DFT results

Within r2SCAN, Fe2RuPt8 [C2/m, monoclinic] is found to have an absolute value of the spin moment μS at the Fe site (SOC included) of 3.45 μ_B, an absolute value of the spin moment μS at the Ru site (SOC included) of 1.74 μ_B, an absolute value of the spin moment μS at the Pt site (SOC included) of 0.34 μ_B and a net spin moment with SOC of 11.11 μB per formula unit.

Within r2SCAN+rVV10, La3RuBi [Pnma, orthorhombic] is found to have an unscreened plasma frequency of 1.48 eV, an rms band velocity at the Fermi level of 2.17 ×10⁵ m/s, a ρ·λ of 52.4 ×10⁻¹⁶ Ω m², a lowest free-carrier plasma energy of 0.91 eV, a Drude plasma energy (maximum over directions) of 1.77 eV and a ρλ along the most favorable axis of 38.7 ×10⁻¹⁶ Ω m².

Y3CF3 [R-3] was studied in r2SCAN, where its V/N equals 16.0 Å³ per atom.

Within r2SCAN+rVV10, BaCu2P2Se6 [P-1] is found to have a Vzz at the Ba nucleus of 8.95 ×10²¹ V/m², an electric field gradient asymmetry η at the barium nucleus of 0.49, a magnitude of the Ba quadrupole coupling constant of 51.1 MHz, a position of the highest-frequency peak in the barium NQR spectrum of 26.6 MHz, a Vzz at the Cu nucleus of -4.69 ×10²¹ V/m² and an electric field gradient asymmetry η at the copper nucleus of 0.62.

Within HSE06, K3PrSb2O6 [P-3m1, trigonal] (remark: 4f levels left out) is found to have a calculated direct gap Eg^dir of 4.37 eV, a calculated band gap in the presence of spin-orbit coupling of 3.94 eV and a calculated smallest direct gap including spin–orbit coupling (SOC) of 4.29 eV.

C18H32N8O2 [P-1, triclinic] was studied in r2SCAN+rVV10, where its enthalpy of formation equals -0.16 eV per atom.

Within r2SCAN, SrYAu2Zn2 [P-3m1] is found to have a calculated band gap in the presence of spin-orbit coupling of 0.00 eV.

Within r2SCAN, IrGa3 [Cmcm, orthorhombic] is found to have a calculated electronic band gap of 0.00 eV.

Within r2SCAN, Sc4IrZn2Al [R-3m, rhombohedral] is found to have a reflectivity at 450 nm of 44 %, a reflectivity at 550 nm of 52 %, a reflectivity at 633 nm of 54 % and a reflectivity at 650 nm of 54 %.

C4H5ClN2O4 [P21/c] was studied in r2SCAN+rVV10, where its average Bader volume of C equals 10.1 Å^3, its average Bader volume of H equals 4.4 Å^3, its average Bader volume of O equals 15.8 Å^3, its average Bader volume of N equals 12.5 Å^3 and its average Bader volume of Cl equals 5.4 Å^3.

Within r2SCAN, B-vanadia [C2/c, monoclinic] is found to have an average Bader volume of V of 6.5 Å^3 and an average Bader volume of O of 11.7 Å^3.

ordered Hf0.5Ti2.5Mn2 [P4/mmm, tetragonal] was studied in r2SCAN, where its average net Bader charge per Hf atom equals -0.27 e, its average net Bader charge per Ti atom equals 1.00 e and its average net Bader charge per Mn atom equals -1.18 e.

Within r2SCAN, Sr4N2HI [R-3m] is found to have a N 2p orbital occupancy per atom of 4.8, a centre of gravity of the occupied N 2p states with respect to the top of the valence band of -0.30 eV, a H 1s orbital occupancy per atom of 1.6, a centre of gravity of the occupied H 1s states with respect to the top of the valence band of -2.97 eV, an I 5p orbital occupancy per atom of 5.7 and a centre of gravity of the occupied I 5p states with respect to the top of the valence band of -3.19 eV.

Within r2SCAN, FrRbTeF6 [P3, trigonal] is found to have a Vzz at the Fr nucleus of 17.0 ×10²¹ V/m², an electric field gradient asymmetry η at the francium nucleus of 0.00, a Vzz at the Rb nucleus of -6.88 ×10²¹ V/m², an electric field gradient asymmetry η at the rubidium nucleus of 0.00, a magnitude of the Rb quadrupole coupling constant of 22.2 MHz and a position of the highest-frequency peak in the rubidium NQR spectrum of 11.1 MHz.

Within r2SCAN+U, CaCrP2O7 [P-1] is found to have a magnetic moment of 0.36 μB/atom.

Within r2SCAN, TiTaCo [Fmmm, orthorhombic] is found to have a worst-axis resistivity scaling figure of merit ρ0 × λ of 17.5 ×10⁻¹⁶ Ω m² and a transport spin polarization of -8 %.

Na2CaP4O12 [P4/nbm, tetragonal] was studied in HSE06, where its calculated electronic band gap equals 7.51 eV.

NbNi3Al2 [P4/mmm] was studied in r2SCAN, where its enthalpy of formation equals -0.51 eV per atom.

Sr2FeSbO6 [P-1, triclinic] was studied in r2SCAN+U, where its NN Sb–O separation equals 1.98 Å, its NN Fe–O separation equals 2.01 Å and its NN Sr–O separation equals 2.54 Å.

Ca2Rh3Si [P6_3/mmc, hexagonal] was studied in r2SCAN, where its absorption cross section per unit volume of a small sphere in water from 400 to 700 nm equals 18 μm²/μm³ and its absorption cross section per unit volume of a small sphere in water from 700 to 1350 nm equals 4.9 μm²/μm³.

Within r2SCAN, NbPd2Zn [P4/mmm, tetragonal] is found to have a calculated electronic band gap of 0.00 eV.

Within r2SCAN+U, TlPuV2O8 [C2/m] is found to have a calculated direct gap Eg^dir of 1.53 eV and a calculated band gap in the presence of spin-orbit coupling of 1.47 eV.

SrCa3Ni [Pmn21] was studied in r2SCAN+rVV10, where its 4d-projected local density of states at the Fermi level per eV per strontium atom equals 0.70, its 3d-projected local density of states at the Fermi level per eV per calcium atom equals 0.37 and its 3d-projected local density of states at the Fermi level per eV per nickel atom equals 0.11.

LiLaO2 [P2_1/c, monoclinic] was studied in r2SCAN, where its average Bader volume of Li equals 3.1 Å^3, its average Bader volume of La equals 18.3 Å^3 and its average Bader volume of O equals 15.5 Å^3.